{"compound": "Cu2 La1 Zn1", "space_group": "Pnma, #62", "method": "DFT (r2SCAN)", "La 5d contribution to N(EF) in states per eV per La atom": 0.84, "La 4f contribution to N(EF) in states per eV per La atom": 0.12, "Cu 3d contribution to N(EF) in states per eV per Cu atom": 0.081, "Zn 3d contribution to N(EF) in states per eV per Zn atom": 0.008}
{"compound": "Am1 Sb1 Sc1", "space_group": "P4/nmm, #129", "method": "r2SCAN+rVV10", "Am 6d contribution to N(EF) in states per eV per Am atom": 0.34, "Am 5f contribution to N(EF) in states per eV per Am atom": 0.33, "Sc 3d contribution to N(EF) in states per eV per Sc atom": 0.68, "Sb 5s contribution to N(EF) in states per eV per Sb atom": 0.009, "Sb 5p contribution to N(EF) in states per eV per Sb atom": 0.065}
{"compound": "Mn4 Pd4 Pt5", "space_group": "I4/m, #87", "method": "DFT (r2SCAN)", "Mn 3d contribution to N(EF) in states per eV per Mn atom": 0.19, "Pd 4d contribution to N(EF) in states per eV per Pd atom": 0.49, "Pt 5d contribution to N(EF) in states per eV per Pt atom": 0.60}
{"compound": "Sb5 Si3 Zr4", "space_group": "P4̄m2, #115", "method": "DFT (r2SCAN)", "Zr 4d contribution to N(EF) in states per eV per Zr atom": 0.49, "Si 3p contribution to N(EF) in states per eV per Si atom": 0.14, "Sb 5s contribution to N(EF) in states per eV per Sb atom": 0.010, "Sb 5p contribution to N(EF) in states per eV per Sb atom": 0.18}
{"compound": "Au1 Ga5 Mg6", "space_group": "Cmmm, #65", "method": "DFT (r2SCAN)", "Au 5d contribution to N(EF) in states per eV per Au atom": 0.056, "Ga 4s contribution to N(EF) in states per eV per Ga atom": 0.11, "Ga 4p contribution to N(EF) in states per eV per Ga atom": 0.42}
{"compound": "ZrGaAl6", "space_group": "Cmmm", "method": "DFT (r2SCAN)", "Zr 4d contribution to N(EF) in states per eV per Zr atom": 0.93, "Ga 4s contribution to N(EF) in states per eV per Ga atom": 0.060, "Ga 4p contribution to N(EF) in states per eV per Ga atom": 0.29, "Al 3p contribution to N(EF) in states per eV per Al atom": 0.21}
{"compound": "S1 Sc1 Se1 Y1", "space_group": "R3m, #160", "method": "DFT (r2SCAN)", "Y 4d contribution to N(EF) in states per eV per Y atom": 0.21, "Sc 3d contribution to N(EF) in states per eV per Sc atom": 0.26, "Se 4p contribution to N(EF) in states per eV per Se atom": 0.016, "S 3p contribution to N(EF) in states per eV per S atom": 0.014}
{"compound": "C1 Ta3 V3", "space_group": "Fd3̄m, #227", "method": "DFT (r2SCAN)", "Ta 5d contribution to N(EF) in states per eV per Ta atom": 0.60, "V 3d contribution to N(EF) in states per eV per V atom": 1.09, "C 2p contribution to N(EF) in states per eV per C atom": 0.18}
{"compound": "Mo1 V2 Zr1", "space_group": "Immm, #71", "method": "DFT (r2SCAN)", "Zr 4d contribution to N(EF) in states per eV per Zr atom": 0.56, "V 3d contribution to N(EF) in states per eV per V atom": 1.25, "Mo 4d contribution to N(EF) in states per eV per Mo atom": 0.52}
{"compound": "Ba1 Ca1 Pd2", "space_group": "R3̄m, #166", "method": "DFT (r2SCAN)", "Ba 5d contribution to N(EF) in states per eV per Ba atom": 0.32, "Ca 3d contribution to N(EF) in states per eV per Ca atom": 0.16, "Pd 4d contribution to N(EF) in states per eV per Pd atom": 0.046}
{"compound": "LuNi2O4", "space_group": "Fd-3m", "method": "r2SCAN+U", "Lu 5d contribution to N(EF) in states per eV per Lu atom": 0.075, "Lu 4f contribution to N(EF) in states per eV per Lu atom": 0.044, "Ni 3d contribution to N(EF) in states per eV per Ni atom": 0.47, "O 2p contribution to N(EF) in states per eV per O atom": 0.59}
{"compound": "Pd6Zn2Bi", "space_group": "C2/m", "method": "DFT (r2SCAN)", "Pd 4d contribution to N(EF) in states per eV per Pd atom": 0.45, "Zn 3d contribution to N(EF) in states per eV per Zn atom": 0.009, "Bi 6s contribution to N(EF) in states per eV per Bi atom": 0.096, "Bi 6p contribution to N(EF) in states per eV per Bi atom": 0.77}
{"compound": "As6 Ir7 Mg4", "space_group": "Im3̄m, #229", "method": "DFT (r2SCAN)", "Ir 5d contribution to N(EF) in states per eV per Ir atom": 0.48, "As 4s contribution to N(EF) in states per eV per As atom": 0.072, "As 4p contribution to N(EF) in states per eV per As atom": 0.20}
{"compound": "Au1 Mg1 Pd1", "space_group": "P6₃/mmc, #194", "method": "DFT (r2SCAN)", "Pd 4d contribution to N(EF) in states per eV per Pd atom": 0.19, "Au 5d contribution to N(EF) in states per eV per Au atom": 0.045}
{"compound": "Al6 Pt5 Sr3", "space_group": "Pmmn, #59", "method": "DFT (r2SCAN)", "Sr 4d contribution to N(EF) in states per eV per Sr atom": 0.38, "Pt 5d contribution to N(EF) in states per eV per Pt atom": 0.24, "Al 3p contribution to N(EF) in states per eV per Al atom": 0.52}
{"compound": "Ge2 La1 Pd1 Ru1", "space_group": "I4̄m2, #119", "method": "DFT (r2SCAN)", "La 5d contribution to N(EF) in states per eV per La atom": 0.66, "La 4f contribution to N(EF) in states per eV per La atom": 0.084, "Ru 4d contribution to N(EF) in states per eV per Ru atom": 0.73, "Pd 4d contribution to N(EF) in states per eV per Pd atom": 0.23, "Ge 4s contribution to N(EF) in states per eV per Ge atom": 0.031, "Ge 4p contribution to N(EF) in states per eV per Ge atom": 0.23}
{"compound": "Ag1 Al7 Ga4", "space_group": "P3̄m1, #164", "method": "DFT (r2SCAN)", "Ag 4d contribution to N(EF) in states per eV per Ag atom": 0.057, "Ga 4s contribution to N(EF) in states per eV per Ga atom": 0.12, "Ga 4p contribution to N(EF) in states per eV per Ga atom": 0.25, "Al 3p contribution to N(EF) in states per eV per Al atom": 0.25}
{"compound": "Ag14 Au1 Ga1", "space_group": "Amm2, #38", "method": "DFT (r2SCAN)", "Ag 4d contribution to N(EF) in states per eV per Ag atom": 0.038, "Au 5d contribution to N(EF) in states per eV per Au atom": 0.068, "Ga 4s contribution to N(EF) in states per eV per Ga atom": 0.090, "Ga 4p contribution to N(EF) in states per eV per Ga atom": 0.51}
{"compound": "Ag1 Au1 La4 N1", "space_group": "Cmcm, #63", "method": "DFT (r2SCAN)", "La 5d contribution to N(EF) in states per eV per La atom": 1.25, "La 4f contribution to N(EF) in states per eV per La atom": 0.090, "Ag 4d contribution to N(EF) in states per eV per Ag atom": 0.076, "Au 5d contribution to N(EF) in states per eV per Au atom": 0.11, "N 2p contribution to N(EF) in states per eV per N atom": 0.066}
{"compound": "Ca8 Ir1 Pt2", "space_group": "Cm, #8", "method": "DFT (r2SCAN)", "Ca 3d contribution to N(EF) in states per eV per Ca atom": 0.31, "Ir 5d contribution to N(EF) in states per eV per Ir atom": 0.21, "Pt 5d contribution to N(EF) in states per eV per Pt atom": 0.060}
{"compound": "Al1 Cu1", "space_group": "Cm, #8", "method": "DFT (r2SCAN)", "Cu 3d contribution to N(EF) in states per eV per Cu atom": 0.066, "Al 3p contribution to N(EF) in states per eV per Al atom": 0.18}
{"compound": "Sc2InSn3", "space_group": "I41/amd", "method": "DFT (r2SCAN)", "Sc 3d contribution to N(EF) in states per eV per Sc atom": 0.65, "In 5s contribution to N(EF) in states per eV per In atom": 0.068, "In 5p contribution to N(EF) in states per eV per In atom": 0.23, "Sn 5s contribution to N(EF) in states per eV per Sn atom": 0.029, "Sn 5p contribution to N(EF) in states per eV per Sn atom": 0.24}
{"compound": "B1 Cr5 Si3", "space_group": "P6₃/mcm, #193", "method": "DFT (r2SCAN)", "Cr 3d contribution to N(EF) in states per eV per Cr atom": 0.97, "Si 3p contribution to N(EF) in states per eV per Si atom": 0.058, "B 2p contribution to N(EF) in states per eV per B atom": 0.065}
{"compound": "Bi2 Mg1 Sr1", "space_group": "P4/nmm, #129", "method": "r2SCAN+rVV10", "Sr 4d contribution to N(EF) in states per eV per Sr atom": 0.35, "Bi 6s contribution to N(EF) in states per eV per Bi atom": 0.010, "Bi 6p contribution to N(EF) in states per eV per Bi atom": 0.27}